Computed values

1. CH₃C(O)₂CHC(CH₂)O* on Rh(100): rev-vdW-DF2 minimum adsorbate–surface C–Rh distance 2.09 Å, minimum adsorbate–surface O–Rh distance 1.98 Å, maximum C-C bond length within the adsorbate 1.54 Å, max. C-O bond length (adsorbate) 1.46 Å